| Formula | Symmetry | System | Method | Remark | Result |
|---|---|---|---|---|---|
| Mn6FeCo5 | No. 71 | (001)-oriented surface, 5.9 Å film | r2SCAN | doubtful | surface energy 2.52 J/m2 |
| Cs3RbBr4 | No. 65 | Se substituting for Br (Se_Br) (next to 5 Cs and 1 Rb), 1 in 16 | HSE06 | - | length of lattice vector a 10.35 angstrom; length of lattice vector b 14.54 angstrom; length of lattice vector c 5.106 angstrom; mean dopant-site bond length (CN = 6) 3.664 angstrom; lattice volume change on a per-atom basis 0.319 % |
| KUF6 | No. 148 | - | PET-OMat-S (machine-learned potential) | - | atomic volume 18.1 Å3/atom |
| Li2AlBS4 | No. 82 | Si substituting for B (Si_B), 1 in 8 | HSE06 | doubtful | net spin magnetic moment per cell 1 Bohr magnetons |
| Ca5MgS6 | No. 12 | neutral vacancy on the Ca sublattice (V_Ca) (site 1 of 3), 36-atom cell | r2SCAN | doubtful: the moment doesn't fit the electron count, so bands are partly filled on this k-mesh | net spin magnetic moment per cell 1.009 Bohr magnetons; largest local magnetic moment (spin contribution) 0.142 Bohr magnetons |
| Y3PdIn2Al3 | No. 157 | neutral H at an interstitial site (H_i), 27-atom cell, from the pure elements | r2SCAN | - | E_form 0.04 eV |
| MnCl4 | No. 15 | neutral Cl self-interstitial (Cl_i), 30-atom cell, Mn-rich | r2SCAN+rVV10 | - | E_form 2.19 eV |
| In4SbAs3Sn4S4 | No. 160 | - | PBEsol | - | ΔEf -0.20 eV per atom |
| Ba6Sr8Ni | R-3 | (0001) surface, 13.9 Å film | HSE06 | doubtful: it includes the strain energy of another functional's geometry | surface energy 0.30 J/m2 |
| Bi3InTe6 | No. 36 | neutral H at an interstitial site (H_i), 40-atom cell, from the pure elements | r2SCAN | - | E_form 0.43 eV |
| monoclinic TaTe2 | No. 12 | I substituting for Te (I_Te) (site 2 of 3), 1 in 18 | r2SCAN | doubtful: it includes the strain energy of another functional's geometry | substitutional energy -0.30 eV |
| Ba3LaTe4 | Cmmm | K substituting for Ba (site 1 of 2), 1 in 12 | BEEF-vdW | doubtful: it includes the strain energy of another functional's geometry | substitutional energy 0.54 eV |